First-principles data

m-zirconium dioxide, fluorine–germanium defect pair (F_O–Ge_Zr), charge -1, on the O site with 3 Zr at 2.05 to 2.16 Å, atom: Zr with 6 O at 2.05 to 2.25 Å and 1 F at 2.21 Å, 2.2 Å from the defect
functional: r²SCAN
ground-state Bader charge of Zr: 2.67 e
Bader charge difference Δq of Zr (defective minus pristine crystal): 0.00 e